Formula; System; Functional; Remark; Result
GaN; Fe-Li pair (Fe_Ga–Li_Ga), charge +1, spin 3, about Cs symmetry, nucleus: Ga with 4 N at 1.93 to 1.95 Å, 5.57 Å from the atom with the most spin, mean of 2 alike; r2SCAN on HSE06 geometries; may be spin-contaminated; "C_Q(⁶⁹Ga) 11.9 MHz; net unpaired spin inside the atomic Voronoi polyhedron -0.007 electrons"
monoclinic Ga2O3; Ge-Mg pair (Ge_Ga–Mg_Ga), charge +1, spin 1/2, on the Ga site with 4 O at a mean 1.84 Å and the Ga site with 6 O at a mean 2.00 Å, about C1 symmetry, nucleus: Ga with 4 O at 1.82 to 1.91 Å, 3.25 Å from the atom with the most spin; hybrid DFT (HSE06); the sign means little, as η is near 1; "C_Q(⁶⁹Ga) 25.6 MHz; η_Q 0.96"